First-principles data

When Ta4Ir3 (P6/mmm) is calculated with MACE-MPA-0 (machine-learned potential), the K0 is 272 GPa.
When trigonal Ga3Se2S (P3m1, trigonal) (3 GPa) is calculated with r2SCAN+D3(BJ), the K0 is 56 GPa.
We ran PET-OMat-S (machine-learned potential) on HgCuBrI (P3m1) and found that its K0 is 21 GPa.
We ran PET-OMat-S (machine-learned potential) on tetragonal AgGaTe2 (silver gallium telluride) (P-4m2, tetragonal) and found that its K0 is 40 GPa. Experimentally, AgGaTe2 (chalcopyrite, I-42d) has a bulk modulus of 35.7 GPa.
We ran DFT-r2SCAN on trigonal Au4Ga3Bi3 (P3m1, trigonal) (lattice parameters set to Au4Ga3Sb3 values) and found that its K0 is 106 GPa.
When orthorhombic Nb3Ga4 (Immm, orthorhombic) is calculated with PET-MAD-S 1.6 (machine-learned potential), the K0 is 144 GPa.
When chalcopyrite BeCN2 (I-42d) is calculated with MACE-MPA-0 (machine-learned potential), the K0 is 285 GPa.
We ran DFT-PBEsol on rhombohedral ordered AuAl0.5Ga0.5O2 (R-3m, rhombohedral) (lattice parameters set to Ag2AlGaO4 values) and found that its K0 is 188 GPa.